Relaxed structures from a DFT study of Mg on Ga's site in Ga3AlAs4 (P-43m)

They can include metastable forms and reference structures, such as a clean host or a free molecule. Learned potentials proposed many of the starting structures, and made any amorphous part.

A periodic cell (Al6As24Ga17Mg, charge -1), relaxed in r2SCAN:
48
Lattice="-5.6712 -5.6712 5.6712 -5.6712 5.6712 5.6712 -5.6712 0 -11.3425" pbc="T T T"
As -7.08 -1.409 -9.924
Ga -8.515 -0.026 -8.47
As -9.94 -1.438 -7.062
As -7.122 1.356 -7.046
Ga -8.497 -2.878 -5.669
Al -5.704 -0.023 -5.654
Ga -8.513 2.794 -5.676
As -9.889 -4.313 -4.293
As -4.248 1.404 -4.266
As -7.097 -1.44 -4.228
As -9.935 1.409 -4.242
Mg -11.341 -2.828 -2.834
Ga -5.682 -2.832 -2.803
Ga -8.494 0.011 -2.808
Ga -2.834 -0.001 -2.836
Ga -11.341 2.831 -2.835
As -7.108 -4.262 -1.413
As -9.879 -1.362 -1.364
As -4.253 -1.41 -1.404
As -12.744 1.408 -1.428
As -7.06 1.44 -1.418
As -9.929 4.264 -1.418
Ga -8.501 -2.807 0.011
Al -16.979 -0.021 -0.015
Al -11.313 0.016 0.011
Al -5.665 0.012 0.008
Ga -8.512 2.84 -0.01
As -12.742 -1.438 1.391
As -7.074 -1.407 1.437
As -9.93 1.448 1.441
As -4.23 1.409 1.414
As -7.086 4.26 1.404
Ga -11.326 -2.832 2.812
Ga -14.165 -0.025 2.799
Ga -8.504 0.017 2.838
Ga -5.656 2.84 2.802
Ga -5.683 -2.834 2.86
As -9.936 -1.406 4.237
As -7.076 1.45 4.23
As -4.242 4.234 4.229
As -7.09 -4.267 4.266
Ga -8.51 -2.808 5.658
Al -11.347 0.012 5.664
Al -5.697 0.018 5.661
Ga -8.498 2.84 5.678
As -7.128 -1.365 7.034
As -9.946 1.439 7.09
Ga -8.512 0.009 8.478

A periodic cell (Al12As48Ga35Mg, charge -1), relaxed in r2SCAN:
96
Lattice="5.6712 11.3425 5.6712 5.6712 5.6712 -11.3425 -5.6712 11.3425 -5.6712" pbc="T T T"
Ga 2.834 11.342 -14.176
Ga 0.005 14.187 -14.176
Ga 2.845 22.683 -14.146
As 1.415 15.611 -12.758
As 4.242 18.424 -12.761
Ga 2.833 8.533 -11.344
Al 0.002 11.344 -11.346
Al 5.638 11.345 -11.349
Ga 2.826 14.18 -11.35
Al -0.033 17.002 -11.334
Ga 2.84 19.877 -11.341
As 4.216 9.967 -9.973
As 7.087 12.739 -9.923
As 1.405 12.771 -9.931
As -1.422 15.582 -9.908
As 4.255 15.591 -9.928
As 1.415 18.428 -9.939
As 7.083 18.42 -9.923
As 4.269 21.268 -9.916
Ga 2.828 5.659 -8.474
Ga 0.014 8.502 -8.509
Mg 5.671 8.496 -8.506
Ga -2.821 11.339 -8.506
Ga 2.83 11.338 -8.543
Ga -0.003 14.171 -8.514
Ga 5.672 14.163 -8.507
Ga 2.83 17.012 -8.515
Ga 5.673 19.85 -8.506
Ga 2.839 22.689 -8.507
As 1.43 9.921 -7.088
As 4.254 12.74 -7.093
As -1.391 12.752 -7.098
As 1.414 15.589 -7.095
As 7.089 15.59 -7.087
As 4.258 18.421 -7.093
As 9.926 18.425 -7.075
As 1.415 21.263 -7.093
As 7.075 21.266 -7.098
As 4.255 24.106 -7.086
As 4.208 7.033 -7.039
As 7.129 9.97 -7.042
Ga 2.83 2.834 -5.666
Al -0.003 5.668 -5.66
Ga -2.826 8.506 -5.673
Ga 2.824 8.463 -5.667
Al -5.638 11.328 -5.683
Al 0.012 11.331 -5.679
Al 5.702 11.348 -5.665
Ga -2.83 14.135 -5.676
Ga 2.839 14.167 -5.682
Ga 8.521 14.181 -5.662
Al -0.007 16.996 -5.676
Al 5.677 17.011 -5.667
Ga 2.839 19.844 -5.678
As -1.392 9.913 -4.26
As 4.254 9.917 -4.274
As -4.213 12.703 -4.305
As 1.42 12.753 -4.254
As -1.426 15.591 -4.259
As 4.254 15.589 -4.257
As 9.931 15.61 -4.251
As 1.419 18.415 -4.27
As 7.099 18.423 -4.257
As 4.262 21.262 -4.26
As 1.401 7.08 -4.231
As 7.085 12.778 -4.237
Ga -2.831 11.33 -2.871
Ga 0.019 19.846 -2.852
Ga 0.003 2.828 -2.821
Ga 2.822 5.654 -2.828
Ga -0.004 8.5 -2.834
Ga 5.666 8.5 -2.847
Ga 2.838 11.32 -2.843
Ga -0.01 14.169 -2.838
Ga 5.662 14.175 -2.821
Ga 2.839 17.007 -2.836
As 1.414 4.246 -1.396
As -1.421 7.102 -1.426
As 4.25 7.079 -1.419
As 1.413 9.918 -1.415
As 4.242 12.746 -1.417
As 1.414 15.59 -1.418
As 7.065 15.584 -1.406
As -1.395 18.448 -1.424
As 4.26 18.425 -1.419
As 1.428 21.252 -1.439
Ga 2.827 8.492 0.006
Al -0.007 11.34 -0.007
Al 5.67 11.337 -0.002
Ga 2.832 14.17 0.007
Al 0.002 17.017 -0.001
As 4.254 9.918 1.411
As 7.087 12.749 1.42
As 4.253 15.59 1.423
As 1.419 18.432 1.415
Ga 2.843 11.34 2.841

A periodic cell (Al6As24Ga17Mg, charge -1), relaxed in HSE06:
48
Lattice="-5.6712 -5.6712 5.6712 -5.6712 5.6712 5.6712 -5.6712 0 -11.3425" pbc="T T T"
As -7.08 -1.409 -9.924
Ga -8.515 -0.026 -8.47
As -9.94 -1.438 -7.062
As -7.122 1.356 -7.046
Ga -8.497 -2.878 -5.669
Al -5.704 -0.023 -5.654
Ga -8.513 2.794 -5.676
As -9.889 -4.313 -4.293
As -4.248 1.404 -4.266
As -7.097 -1.44 -4.228
As -9.935 1.409 -4.242
Mg -11.341 -2.828 -2.834
Ga -5.682 -2.832 -2.803
Ga -8.494 0.011 -2.808
Ga -2.834 -0.001 -2.836
Ga -11.341 2.831 -2.835
As -7.108 -4.262 -1.413
As -9.879 -1.362 -1.364
As -4.253 -1.41 -1.404
As -12.744 1.408 -1.428
As -7.06 1.44 -1.418
As -9.929 4.264 -1.418
Ga -8.501 -2.807 0.011
Al -16.979 -0.021 -0.015
Al -11.313 0.016 0.011
Al -5.665 0.012 0.008
Ga -8.512 2.84 -0.01
As -12.742 -1.438 1.391
As -7.074 -1.407 1.437
As -9.93 1.448 1.441
As -4.23 1.409 1.414
As -7.086 4.26 1.404
Ga -11.326 -2.832 2.812
Ga -14.165 -0.025 2.799
Ga -8.504 0.017 2.838
Ga -5.656 2.84 2.802
Ga -5.683 -2.834 2.86
As -9.936 -1.406 4.237
As -7.076 1.45 4.23
As -4.242 4.234 4.229
As -7.09 -4.267 4.266
Ga -8.51 -2.808 5.658
Al -11.347 0.012 5.664
Al -5.697 0.018 5.661
Ga -8.498 2.84 5.678
As -7.128 -1.365 7.034
As -9.946 1.439 7.09
Ga -8.512 0.009 8.478

A periodic cell (Al6As24Ga17Mg, net moment 1 μB), relaxed in HSE06:
48
Lattice="-5.6712 -5.6712 5.6712 -5.6712 5.6712 5.6712 -5.6712 0 -11.3425" pbc="T T T"
As -7.085 -1.411 -9.923
Ga -8.508 -0.028 -8.469
As -7.122 1.362 -7.044
Ga -8.505 -2.878 -5.673
Al -5.697 -0.024 -5.661
Ga -8.506 2.792 -5.671
Al -11.314 5.648 -5.678
As -9.887 -4.304 -4.292
As -4.255 1.398 -4.255
As -7.094 -1.442 -4.243
As -9.934 1.422 -4.244
Mg -11.341 -2.828 -2.832
Ga -5.682 -2.836 -2.81
Ga -8.483 0.015 -2.843
Ga -2.833 -0.011 -2.835
Ga -11.341 2.834 -2.836
As -4.259 -1.413 -1.412
As -12.75 1.422 -1.429
As -7.068 1.437 -1.414
As -9.926 4.261 -1.419
As -9.849 -1.311 -1.335
Ga -8.508 -2.85 0.005
Al -11.344 0.027 0.024
Al -5.664 0.005 0.005
Ga -8.511 2.841 -0.011
As -12.742 -1.442 1.406
As -7.087 -1.403 1.425
As -9.926 1.446 1.435
As -4.238 1.406 1.42
As -7.079 4.258 1.413
Ga -11.319 -2.838 2.825
Ga -5.69 -2.841 2.846
Ga -14.174 -0.029 2.797
Ga -8.504 0.018 2.836
Ga -5.654 2.837 2.808
As -9.925 -1.403 4.245
As -12.769 1.404 4.249
As -7.08 1.448 4.236
As -4.243 4.233 4.244
As -7.084 -4.271 4.259
As -4.271 -1.441 4.265
Al -5.67 0.025 5.65
Ga -8.499 -2.841 5.666
Al -11.346 0.004 5.666
Ga -8.499 2.841 5.679
As -7.149 -1.318 7.016
As -9.944 1.438 7.084
Ga -8.525 0.014 8.505

A periodic cell (Al6As24Ga17Mg, charge -1), relaxed in DD-RSH-CAM:
48
Lattice="-5.6712 -5.6712 5.6712 -5.6712 5.6712 5.6712 -5.6712 0 -11.3425" pbc="T T T"
As -7.076 -1.405 -9.928
Ga -8.515 -0.027 -8.47
As -9.944 -1.433 -7.056
As -7.118 1.352 -7.043
Ga -8.497 -2.879 -5.669
Al -5.705 -0.021 -5.653
Ga -8.513 2.793 -5.676
As -9.893 -4.317 -4.297
As -4.251 1.4 -4.27
As -7.092 -1.436 -4.233
As -9.938 1.405 -4.245
Mg -11.34 -2.828 -2.834
Ga -5.682 -2.832 -2.803
Ga -8.494 0.01 -2.808
Ga -2.834 -0.002 -2.837
Ga -11.34 2.831 -2.835
As -7.103 -4.266 -1.41
As -9.884 -1.357 -1.359
As -4.258 -1.405 -1.399
As -12.74 1.404 -1.425
As -7.056 1.436 -1.415
As -9.934 4.268 -1.412
Ga -8.501 -2.808 0.01
Al -16.979 -0.02 -0.015
Al -11.313 0.017 0.012
Al -5.666 0.013 0.009
Ga -8.512 2.839 -0.01
As -12.738 -1.434 1.386
As -7.07 -1.403 1.433
As -9.934 1.444 1.438
As -4.234 1.405 1.41
As -7.081 4.264 1.399
Ga -11.326 -2.832 2.811
Ga -14.165 -0.026 2.799
Ga -8.504 0.016 2.837
Ga -5.655 2.84 2.802
Ga -5.683 -2.834 2.859
As -9.941 -1.401 4.242
As -7.072 1.446 4.233
As -4.246 4.239 4.234
As -7.086 -4.271 4.27
Ga -8.51 -2.808 5.657
Al -11.348 0.013 5.665
Al -5.697 0.019 5.661
Ga -8.498 2.84 5.678
As -7.123 -1.361 7.029
As -9.95 1.435 7.086
Ga -8.512 0.008 8.478

A periodic cell (Al6As24Ga17Mg, net moment 1 μB), relaxed in DD-RSH-CAM:
48
Lattice="-5.6712 -5.6712 5.6712 -5.6712 5.6712 5.6712 -5.6712 0 -11.3425" pbc="T T T"
As -7.083 -1.407 -9.925
Ga -8.505 -0.026 -8.468
As -9.917 4.235 -7.095
As -7.11 1.366 -7.047
Ga -8.508 -2.878 -5.671
Al -5.696 -0.024 -5.661
Ga -8.503 2.792 -5.674
Al -11.314 5.649 -5.677
As -9.899 -4.299 -4.289
As -4.258 1.394 -4.258
As -7.092 -1.44 -4.246
As -9.935 1.421 -4.247
Mg -11.341 -2.824 -2.832
Ga -5.682 -2.836 -2.809
Ga -8.485 0.013 -2.843
Ga -2.833 -0.012 -2.835
Ga -11.341 2.834 -2.835
As -4.261 -1.411 -1.408
As -12.749 1.42 -1.426
As -7.066 1.433 -1.412
As -9.928 4.264 -1.417
As -9.86 -1.313 -1.337
Ga -8.511 -2.851 0.002
Al -11.346 0.027 0.024
Al -5.664 0.005 0.005
Ga -8.511 2.84 -0.012
As -12.74 -1.439 1.404
As -7.086 -1.402 1.42
As -9.929 1.444 1.432
As -4.239 1.402 1.418
As -7.076 4.26 1.409
Ga -11.318 -2.838 2.826
Ga -5.69 -2.841 2.845
Ga -14.177 -0.027 2.796
Ga -8.503 0.018 2.836
Ga -5.654 2.836 2.807
As -9.925 -1.402 4.25
As -7.076 1.445 4.239
As -7.081 -4.275 4.261
As -4.273 -1.438 4.267
As -12.768 1.401 4.251
Al -5.668 0.025 5.65
Ga -8.496 -2.842 5.668
Al -11.346 0.004 5.666
Ga -8.498 2.84 5.679
As -7.139 -1.32 7.018
As -9.945 1.434 7.082
Ga -8.523 0.012 8.506
